DFT results

Within RPBE, C diffusion along the Σ5 (210)[001] symmetric tilt grain boundary in fcc Cu (remark: the same calculation in r2SCAN missed its lab check) is found to have a segregation energy from its most stable site in bulk Cu (negative if bound) of -0.53 eV.